DFT results

crystal  system  functional  remark  result
reaction Ti(CH3CH(CH3)O)2* + H* → Ti(CH3CH(CH3)O)* + CH3CH(CH3)OH* on Si/Ti-terminated Ti5Si3(0001)  -  optB88-vdW//rev-vdW-DF2  this method puts whole depositions too far uphill; the program warned about an electronic state  ΔE of reaction with adsorbates at infinite separation 2.51 eV
step CH3OH* → CH3O* + H* on TMM-precovered Ru(0001) (2.9 TMM/nm²)  1.02 nm² cell, tmm: trimethylenemethane  optB88-vdW//rev-vdW-DF2  not checked against measurements  ΔE of reaction with adsorbates at infinite separation -0.40 eV
InN (10-10) surface, otherwise clean  reaction In(CH3)2* + H* → InCH3* + CH4(g) (elimination from an adsorbed fragment; the group's CH3 leaves with the other site's H) at two bonded surface atoms (In-H and N-In(CH3)2), lateral cell area of 1.61 nm²  r2SCAN+rVV10  not checked against measurements; the initial surface has a lower form; the surface rearranged as it relaxed  overall reaction energy, products separated -0.05 eV; reaction energy ΔE before by-product desorption, products adsorbed -0.32 eV
the reaction CH3CH2I* → C2H5* + I* on Mo(110) precovered with 1.1 PhMe per nm²  1.75 nm² cell  optB88-vdW//rev-vdW-DF2  not checked against measurements  ΔE of reaction with adsorbates at infinite separation -2.01 eV